At the PBEsol + Landauer transport level, Cu occupying the Ni sublattice at the Σ9 (221)[1-10] symmetric tilt boundary of CsCl-structured NiAl (solute coverage of 1.35 nm⁻²) (remark: the same calculation in r2SCAN missed its lab check on pure metals' clean boundaries; a lower structure may exist; may not be converged) shows an excess specific resistance relative to the clean boundary of -0.040 fΩ m², a specific resistance (resistance × area) of 1.03 fΩ m², a ⟨R⟩, average electron reflection probability of 52.2 % and a Landauer conductance per unit cross-sectional area of 0.5089 ×10¹⁵ S/m². At the PBEsol + Landauer transport level, interstitial O at the asymmetric 35.4° grain boundary (1 -4 1)/(-11 -4 5) (Σ27) in bcc Mo (site ranked 27 of 87 from the most stable by a learned potential, 0.79 solute atoms per nm²) (remark: the same calculation in r2SCAN missed its lab check on pure metals' clean boundaries) shows an excess specific resistance relative to the clean boundary of 0.059 fΩ m², a specific resistance (resistance × area) of 0.968 fΩ m², a mean probability of electron backscattering into the (1 -4 1) grain for incidence from that grain of 55.3 %, a mean probability of electron backscattering into the (-11 -4 5) grain for incidence from that grain of 54.6 % and a Landauer conductance per unit cross-sectional area of 0.5677 ×10¹⁵ S/m². At the LDA + Landauer transport level, Mn at the (10-13)[1-210] symmetric tilt grain boundary in hcp Ru (substituting for Ru, 4.5 solute atoms per nm²) (remark: the same calculation in r2SCAN missed its lab check on pure metals' clean boundaries; the functionals differ widely on the added resistance; what a magnetic solute adds depends strongly on the functional; may not be converged) shows an excess specific resistance relative to the clean boundary of 0.042 fΩ m², a specific resistance (resistance × area) of 0.360 fΩ m², a ⟨R⟩, average electron reflection probability of 38.7 % and a Landauer conductance per unit cross-sectional area of 1.074 ×10¹⁵ S/m². At the PBEsol + Landauer transport level, O solute at the fcc Cu Σ5 (001) twist boundary (interstitial solute, 1.56×10¹⁴ atoms/cm²) (remark: the same calculation in r2SCAN missed its lab check on pure metals' clean boundaries; may not be converged) shows an excess specific resistance relative to the clean boundary of 0.124 fΩ m², a specific resistance (resistance × area) of 0.285 fΩ m², a ⟨R⟩, average electron reflection probability of 24.0 % and a Landauer conductance per unit cross-sectional area of 0.8432 ×10¹⁵ S/m².